First-principles data

a Ge dangling bond (backed by two Si and one Ge) near the interface of SiO2 on relaxed Si0.5Ge0.5(001), 0.9 Å into the Si0.5Ge0.5 from interface 1, total charge 0, reaction: Ge-H + H2O → Ge-OH + H2 / r²SCAN+rVV10 (remark: one path at one site in one model; not checked against measurements) / forward barrier height: 2.18 eV / reverse barrier: 0.87 eV / reaction energy ΔE$_{r}$ (E$_{FS}$ − E$_{IS}$): 1.31 eV
O vacancy near an interface of the Al-doped HfO$_{2}$/SiO$_{2}$ bilayer on Si(001), 0.8 Å into the amorphous SiO2 from interface 2, the first interface of SiO2 with HfO2, total charge 0, reaction: Si-Si + H2O → Si-OH + H-Si / DFT-HSE06 (remark: one path at one site in one model; an end point may not be fully relaxed; may include a change elsewhere in the stack; not checked against measurements) / forward barrier height: 1.59 eV / reverse barrier: 2.84 eV / reaction energy ΔE$_{r}$ (E$_{FS}$ − E$_{IS}$): -1.25 eV
SiO$_{2}$ layer on Si$_{0.75}$Ge$_{0.25}$(001) strained to match silicon in-plane, Si dangling bond (backed by two Si and one Ge, a centre of the Pb family) near the interface, 0.9 Å into the Si0.75Ge0.25 from interface 1, total charge 0, reaction: Si-F + H2O → Si-OH + HF / r²SCAN+rVV10 (remark: one path at one site in one model; the reactants have a lower arrangement; not checked against measurements) / forward barrier height: 0.88 eV / reaction energy ΔE$_{r}$ (E$_{FS}$ − E$_{IS}$): -0.04 eV
non-defective O atom near the interface of amorphous SiO$_{2}$ on β-Ga$_{2}$O$_{3}$($\bar{2}$01), 1.4 Å into the amorphous SiO2 from interface 1, total charge +1, reaction: among the atoms of O-H, a step that breaks Ga-O and O-H and forms O-H / DFT-HSE06 (remark: one path at one site in one model; a more direct path may be much lower; not checked against measurements) / forward barrier height: 0.65 eV